{"formula": "a-Al2O3 (7.2 OH/nm²)", "case": "methanethiol adsorbed, 1.11 nm² supercell", "xc": "transition-state theory on rev-vdW-DF2//r²SCAN+rVV10", "remark": "not checked against measurements; one patch of a glass that a learned potential made; the slab has a lower form", "Arrhenius activation energy of molecular desorption (250 °C) [eV]": 0.61, "log10 of the rate constant of molecular desorption in s⁻¹ (150 °C)": 9.3, "log10 of the rate constant of molecular desorption in s⁻¹ (250 °C)": 10.8, "log10 of the rate constant of molecular desorption in s⁻¹ (350 °C)": 11.7, "log10 of the rate constant of molecular desorption in s⁻¹ (450 °C)": 12.3}
{"formula": "gaseous Rh(acac)(cod)", "case": "name: (acetylacetonato)(1,5-cyclooctadiene)rhodium", "xc": "PBE0-D3(BJ)//ωB97X-D3(BJ)", "remark": "not checked against measurements; the ion is at best metastable", "adiabatic electron affinity [eV]": -0.08, "anion vertical detachment energy [eV]": 0.73}
{"formula": "regular C-C bond with added O near the interface of SiO2 on the polar faces of 4H-SiC (model 4)", "case": "1.1 Å from the SiO2/4H-SiC(0001) Si-face interface (interface 1), on the 4H-SiC side", "xc": "HSE06", "remark": "one site in one model; the passivant doesn't stay bonded at the defect; the defect moves or rebonds away from this site; includes a wider rearrangement of the stack; this method missed its lab check", "transition level above valence band of 4H-SiC (+2/0) [eV]": 0.81}
{"formula": "rutile (TiO2)", "case": "substitutional Cu impurity at the Ti site, charge 0, spin 3/2, about C1 symmetry, nucleus: Ti with 6 O at 1.81 to 2.14 Å, 3.06 Å from the atom with the most spin", "xc": "HSE06", "remark": "hardly checked against measurements for such a metal; a lower, rearranged state exists", "principal ⁴⁷Ti hyperfine value (smallest in size) [MHz]": 1.06, "principal ⁴⁷Ti hyperfine value (middle in size) [MHz]": 1.32, "principal ⁴⁷Ti hyperfine value (largest in size) [MHz]": 1.49, "core-polarization part of the isotropic ⁴⁷Ti hyperfine coupling [MHz]": -0.31}
{"formula": "glassy InGaZnO4", "case": "Ga atom (bonded to 4 O; 2.70 Å from the defect) at interstitial H (charge -1; as a hydroxyl; nearest metals Zn at 2.5 Å, Zn at 2.5 Å, Ga at 2.7 Å, In at 2.9 Å and Ga at 3.0 Å)", "xc": "LAK on r²SCAN geometries", "remark": "such values missed their lab check; a learned potential made the glass; it may ionize in a larger cell; metals trap two of the electrons, and in HSE06 such forms are almost never as stable as charge +1", "quadrupole coupling C_Q of ⁷¹Ga [MHz]": 10.5}
{"formula": "Nb-doped Σ11 (332)[1-10] symmetric tilt grain boundary in bcc Mo", "case": "solute on the Mo site 1.9 Å away from the interface plane, boundary area of 0.93 nm² per solute atom", "xc": "r²SCAN", "remark": "this method missed its lab check", "segregation energy from a substitutional site in bulk Mo (negative if bound) [eV]": 0.25}
{"formula": "gas-phase dissociative electron attachment e⁻ + Mo(NtBu)Br2 → MoBr2 + NtBu⁻", "xc": "B2GP-PLYP-D3(BJ)//ωB97X-D3(BJ)", "remark": "not checked against measurements", "thermochemical threshold energy at 0 K [eV]": 5.08}
{"formula": "clean (110) surface of tungsten", "case": "C atom (in CH3; bonded to 3 H, and to 3 W of the surface) of the adsorbed product of the step AlMe3 → AlMe2* + Me*, θ = 0.88 nm⁻²", "xc": "r²SCAN+rVV10", "remark": "the product may have lower forms", "bond length C-H [Å]": 1.12, "shortest bond length C-W (to the surface) [Å]": 2.28, "longest bond length C-W (to the surface) [Å]": 2.42, "height above the adsorbate-free surface's top heavy atom [Å]": 1.7}
{"formula": "H at the Σ7 (321)[-111] symmetric tilt grain boundary in fcc Cu", "case": "1.05 solute atoms per nm²", "xc": "PBEsol", "remark": "the same calculation in r2SCAN missed its lab check", "segregation energy from its most stable site in bulk Cu (negative if bound) (most stable site) [eV]": -0.15}
{"formula": "silicon-doped wurtzite ZnO (2.08% of the cation sites) with 2.08% compensating cation vacancies", "case": "zero stress, single Zn46SiO48 SQS, monodomain state", "xc": "r²SCAN", "remark": "the same calculation in r2SCAN+rVV10 missed its lab check", "piezoelectric constant d33 [pm/V]": 11.9, "piezoelectric constant d31 [pm/V]": -6.0, "piezoelectric constant d15 [pm/V]": -13.1, "piezoelectric constant d33,f of a clamped film (along c) [pm/V]": 5.95}
{"formula": "β-Si3N4(0001) surface terminated with 6.0 OH nm⁻² and 6.0 NH nm⁻²", "case": "reaction O-H* + SiMe2(NMe2)2 → O-SiMe2(NMe2)* + HNMe2 (SiMe2(NMe2)2 = bis(dimethylamino)dimethylsilane), 1.50 nm² surface unit cell, gas-phase pressure of 10 Pa", "xc": "transition-state theory on optB88-vdW//r²SCAN+rVV10", "remark": "not checked against measurements; the slab has a lower form", "Arrhenius activation energy of desorption of the gaseous product (250 °C) [eV]": 0.89, "log10 of the rate constant of desorption of the gaseous product in s⁻¹ (250 °C)": 8.0}
{"formula": "the gas-phase reaction Ti(NMe2)2 → Ti(NMe2) + NMe2", "xc": "PBE0-D3(BJ)", "Ti-N distance to the leaving ligand in the reactant [Å]": 1.898, "total Wiberg-Mayer bond order to the leaving ligand": 0.97, "relaxed force constant of the bond that breaks [N/m]": 289, "Bader charge on the leaving ligand in the reactant [e]": -0.61, "electronic dissociation energy to unrelaxed fragments [kJ/mol]": 348}